DFT results

Crystal; Symmetry; Case; Theory; Remark; Result
BaCaPb(101) surface; P4/nmm, tetragonal; 4.4 Å thick film; r2SCAN; -; γ_surf 0.5 J/m^2
Ta₅Mo₄Co(110) surface; P4/mmm, tetragonal; 9.0 Å thick film; vdW-DF3-opt1; doubtful: it includes the strain energy of another functional's geometry; γ_surf 2.9 J/m^2
TiCoPtAl; I4̄m2, tetragonal; -; LDA; -; calculated band gap Eg 0.0 eV
CaMgYZn; F4̄3m, cubic; -; SevenNet-l3i5 (machine-learned potential); -; ΔEf -0.2 eV per atom
LiZnCl₃; C2/m, monoclinic; two-dimensional crystal, 1-layer-thick film; vdW-DF-cx; -; electron affinity χ 3.2 eV
Fe4CoPt3; I4/mmm; -; PBEsol; -; atomic volume 13 Å³ per atom
Pd4P; I41/a; (110) surface, 5.4 Å film; PBEsol; -; workfunction 4.7 eV
TbAl₃B₄O₁₂; R32, rhombohedral; chlorine incorporated on the oxygen sublattice (Cl_O) (site 1 of 3), 1 in every 24 substituted; r2SCAN; -; substitution energy E_sub 6.9 eV
MnAu₇; I4/mmm, tetragonal; neutral vacancy on the gold sublattice (V_Au) (site 2 of 3), simulation box of 32 atoms; r2SCAN; -; "density of states within about 0.4 eV of the Fermi energy 0.325 states/eV per atom; total spin moment per cell 0.045 μB; maximum local spin moment 4.325 μB"
HfNi₃Zn₂; P3̄m1, trigonal; cadmium incorporated on the zinc sublattice (Cd_Zn) (next to 3 Hf, 8 Ni and 3 Zn), 1 in every 12 substituted; r²SCAN+rVV10; -; substitution energy E_sub 0.7 eV
ScIn2CrO6; R3; Ga substituting for In (site 2 of 2), 1 in 8; r2SCAN; -; "unit-cell parameter a 5.302 Å; length of lattice vector c 14.12 Å; average distance from the dopant site to its 6 nearest neighbors 2.072 Å; change in cell volume per atom -1.375 %"
MgZr₂Sn(100) surface; I4/mmm, tetragonal; 6.5 Å thick film; WC; doubtful: it includes the strain energy of another functional's geometry; γ_surf 1.5 J/m^2